First-principles data

Task: estimate the r2SCAN meta-GGA result for a C_O center (site 3 of 3) in SrTa4O11 [P6322] (1 in every 22 substituted).
Answer: ΔE_sub 8.57 eV

Task: estimate the PET-OMat-S (machine-learned potential) result for Pb substituting for As in Ti2NiAs [P-1] (1 in 8).
Answer: ΔE_sub 2.83 eV

Q: What does PET-OMAD-S (machine-learned potential) give for a Sb_Si center in a sheet of silicon ditelluride (SiTe2) (1 in every 8 substituted)?
A: The ΔE_sub is 0.75 eV.

Q: What does r2SCAN meta-GGA give for a P_Se center (site 1 of 2) in Y4ZnSe3 [I4/mmm] (1 in every 12 substituted)?
A: The ΔE_sub is 0.57 eV.

Q: What does r2SCAN meta-GGA give for I substituting for S (site 1 of 2) in Pt2SSe2Te [Cm] (1 in 6) (remark: doubtful: it includes the strain energy of another functional's geometry)?
A: The ΔE_sub is 0.70 eV.

Q: What does r2SCAN+SOC give for Ag substituting for Pd in Sc4RhPd2Ga [R-3m] (1 in 8)?
A: The ΔE_sub is 1.24 eV.

Task: estimate the GGA-PBEsol result for Y substituting for Nb in Li3NbO4 [I-43m] (1 in 4).
Answer: ΔE_sub 4.73 eV

Q: What does optB88-vdW give for an In_Bi center in Ga3Bi [P4mm] (1 in every 8 substituted) (remark: doubtful: it includes the strain energy of another functional's geometry)?
A: The ΔE_sub is 0.07 eV.

Q: What does DFT-LDA give for a Pb_Cu center in CaScCuSe3 [Cmcm] (1 in every 6 substituted) (remark: doubtful: it includes the strain energy of another functional's geometry)?
A: The ΔE_sub is 3.14 eV.

Q: What does PET-OMat-S (machine-learned potential) give for a Si_S center (site 4 of 5) in zinc sulfide (ZnS) [Cm] (1 in every 20 substituted)?
A: The ΔE_sub is 4.15 eV.

Task: estimate the PBEsol+D3(BJ) result for a Zn_Li center in LiBa2CuP2 [P-6m2] (1 in every 4 substituted) (remark: doubtful: it includes the strain energy of another functional's geometry).
Answer: ΔE_sub 0.61 eV

Q: What does GGA-PBEsol give for Mo substituting for V in A15 V3Sn [Pm-3n] (1 in 24)?
A: The ΔE_sub is -0.09 eV.

Task: estimate the DFT-LDA result for a W_Co center in α′-CoFe (1 in every 16 substituted) (remark: doubtful: it includes the strain energy of another functional's geometry).
Answer: ΔE_sub 0.65 eV

Task: estimate the PET-OMat-S (machine-learned potential) result for Ga substituting for Si in Co3Si [I4/mcm] (1 in 8).
Answer: ΔE_sub 1.24 eV

Task: estimate the HSE06 hybrid DFT result for a Cl_At center in Fr2ThAt6 [Fm-3m] (1 in every 24 substituted).
Answer: ΔE_sub -0.77 eV

Q: What does GGA-PBEsol give for an Au_Si center (6-fold site) in benitoite-type BaSi4O9 (1 in every 8 substituted)?
A: The ΔE_sub is 9.96 eV.